non-crystalline Ta<sub>2</sub>O<sub>5</sub> with 4.7 surface OH groups per square nanometer, reaction [C4H9S]* + Ru(tmm)(CO)3 → [C4H9S]Ru(tmm)(CO)2* + CO (Ru(tmm)(CO)3 = tricarbonyl(trimethylenemethane)ruthenium) at a full inhibitor layer of butanethiol (bound by BuSH + OH* → C4H9S* + H2O; 3.1 per nm²), less one molecule per cell,, 1.27 nm² cell by r2SCAN+rVV10 (remark: an unconfirmed saddle; one patch of a glass that a learned potential made; the slab has a lower form) → q<sub>Bader</sub> of the reacting S atom at the transition state -0.50 e, q<sub>Bader</sub> of the reacting Ru atom at the transition state 0.88 e, q<sub>Bader</sub> of the reacting C atom at the transition state 1.14 e
monolayer WS2, etch step ClF3(g) → ClF2 (near the surface, with no covalent bond to it) + F (on 1 S), where the ClF2 is held as an anion (ClF3 breaking its Cl-F bond), 1.39 nm² cell by r2SCAN+rVV10 (remark: charges from the smooth valence density) → QTAIM charge of the reacting S atom in the transition state -0.43 e, QTAIM charge of the reacting Cl atom in the transition state 0.80 e, QTAIM charge of the reacting F atom in the transition state -0.41 e
pristine Cu(111), reaction CF3C2H4SH → C3H4F3S* + H* (by S-H scission), 0.88 nm² cell by r2SCAN+rVV10 → q<sub>Bader</sub> of the reacting S atom at the transition state -0.23 e, q<sub>Bader</sub> of the reacting H atom at the transition state -0.04 e
bare Ru(0001), reaction C4H9S* + H2O → BuSH + OH* at a full inhibitor layer of butanethiol (bound by BuSH → C4H9S* + ½ H2; 5.7 per nm²), 1.57 nm² cell by r2SCAN+rVV10 → q<sub>Bader</sub> of the reacting S atom at the transition state -0.13 e, q<sub>Bader</sub> of the reacting O atom at the transition state -1.11 e, q<sub>Bader</sub> of the reacting H atom at the transition state 0.13 e
amorphous HfO2 with 6.7 OH per nm², reaction [C4H9S]* + Hf(MeCp)2Me(OMe) → Me* + [C4H9S]Hf(MeCp)2(OMe) (Hf(MeCp)2Me(OMe) = methoxo(methyl)bis(methylcyclopentadienyl)hafnium) at a full inhibitor layer of butanethiol (bound by BuSH + OH* → C4H9S* + H2O; 3.3 per nm²), 1.19 nm² cell by r2SCAN+rVV10 (remark: one patch of a glass that a learned potential made) → q<sub>Bader</sub> of the reacting S atom at the transition state -0.62 e, q<sub>Bader</sub> of the reacting C atom at the transition state -0.50 e
bare W(110), reaction C6H13S* + H2O → HexSH + OH* at a full inhibitor layer of hexanethiol (bound by HexSH → C6H13S* + ½ H2; 6.1 per nm²), 1.48 nm² cell by r2SCAN+rVV10 (remark: an unconfirmed saddle; the reference surface relaxed to a lower form; the saddle may be that of another motion) → q<sub>Bader</sub> of the reacting S atom at the transition state -0.38 e, q<sub>Bader</sub> of the reacting O atom at the transition state -1.21 e, q<sub>Bader</sub> of the reacting H atom at the transition state 0.17 e
non-crystalline Al<sub>2</sub>O<sub>3</sub> with 7.2 surface OH groups per square nanometer, reaction [C6H13S]* + Mo(CO)6 → [C6H13S]Mo(CO)5* + CO at a full inhibitor layer of hexanethiol (bound by HexSH + OH* → C6H13S* + H2O; 4.5 per nm²), less one molecule per cell,, 1.11 nm² cell by r2SCAN+rVV10 (remark: one patch of a glass that a learned potential made; the slab has a lower form) → q<sub>Bader</sub> of the reacting S atom at the transition state -0.80 e, q<sub>Bader</sub> of the reacting Mo atom at the transition state 1.41 e, q<sub>Bader</sub> of the reacting C atom at the transition state 1.11 e
hydroxylated ZrO<sub>2</sub>(-111) in the monoclinic phase, with 4.5 bridging OH/nm², reaction [C4H9S]* + Ru(tmm)(CO)3 → [C4H9S]Ru(tmm)(CO)2* + CO (Ru(tmm)(CO)3 = tricarbonyl(trimethylenemethane)ruthenium) at a full inhibitor layer of butanethiol (bound by BuSH + OH* → C4H9S* + H2O; 3.0 per nm²), 1.33 nm² cell by r2SCAN+rVV10 (remark: an unconfirmed saddle) → q<sub>Bader</sub> of the reacting S atom at the transition state -0.48 e, q<sub>Bader</sub> of the reacting Ru atom at the transition state 0.88 e, q<sub>Bader</sub> of the reacting C atom at the transition state 1.07 e